compound  space group  system  theory  remark  result
β-Si3N4  -  germanium-on-silicon substitution (Ge_Si), charge -2, Ge relaxed off the site, like an interstitial beside a vacancy, no free-carrier scattering, averaged over directions  PBEsol (partly with r²SCAN force constants) + T-matrix and Boltzmann transport  the same calculation in r2SCAN missed its lab check on dopants that give free carriers; the defect's scattering is probably a little low; may not be converged in the phonon mesh; this method makes the pure crystal's conductivity far too high; a defect's relative effect may be much too large  critical defect density nc for a 10% loss of lattice thermal conductivity (LTC) at 300 K 3.7e+18 per cm³; critical defect density nc for a 50% loss of lattice thermal conductivity (LTC) at 300 K 5.6e+19 per cm³
gas-phase EI fragmentation Ge(OH) + e⁻ → [OH]⁺ + Ge + 2e⁻  -  -  PBE0-D3(BJ)//ωB97X-D3(BJ)  not checked against measurements; an atom's spin-orbit lowering may be too small  thermodynamic threshold energy at 0 K 17.10 eV
180° wall between polar domains on the (11-20) plane of wurtzite CuBr  -  the armchair inversion boundary  DFT (r2SCAN)  not checked against measurements  γDW 2.7 mJ/m²; activation energy per unit area for moving the entire domain wall one step 38.3 mJ/m²; difference in polarization between the domains on either side of the wall 59.3 μC/cm2
the gas-phase dissociative ionization e⁻ + W(vinyl)Cl5 → WCl5⁺ + C2H3 + 2 e⁻  -  -  r²SCAN-D4//ωB97X-D3(BJ)  not checked against measurements  thermodynamic threshold energy at 0 K 9.80 eV
dissociation of C2H2* into CHC* and H* on the Al-terminated θ-CuAl2(001) surface precovered with 13.7 O atoms/nm²  -  1.46 nm² cell  harmonic transition-state theory on RPBE//rev-vdW-DF2  the layer has a lower arrangement that the search missed; the surface itself rearranges; counts from the reactant's rearranged layer; may include a further rebuilding of the surface  log₁₀ of the reaction probability per gas-surface collision at 300 °C, without blocking by the layer -19.9
amorphous indium gallium zinc oxide with an atomic ratio of In:Ga:Zn = 5:1:6  -  O atom (bonded to 2 In and 1 Zn; 2.86 Å from the defect) at interstitial H (charge +1; as a hydroxyl; nearest metals Zn at 2.3 Å, Zn at 2.5 Å, In at 2.5 Å, In at 2.7 Å and In at 2.9 Å)  DFT (r2SCAN)  not checked against measurements; a learned potential made the glass; without the cell's charged background, about 0.2 eV higher per unit of positive charge; with the core hole its sign may differ  initial-state contribution to the O 1s binding energy shift from the average over O atoms in the defect-free film -0.29 eV; initial-state O 1s core-level binding energy shift relative to the same atom in the defect-free structure 0.27 eV
Si-Si scission by F⁻(aq) (Si model cluster: Si(SiH3)(OH)F-SiH3)  -  3 further explicit waters, etchant at 1 mol/L, an alternative to the lowest path found, associative path  LC-ωPBE-D3(BJ)/SMD//B3LYP-D4  this method missed its lab check  Gibbs free energy of activation ΔG‡ at 25 °C for the greatest climb from the reactants or any previously reached minimum 68.5 kJ mol⁻¹
Na2CdSn  P6_3/mmc  r2SCAN structure  hybrid DFT (HSE06)  its Fermi surface is small, so slight doping could change this greatly  average Fermi velocity 3.50 ×10⁵ m/s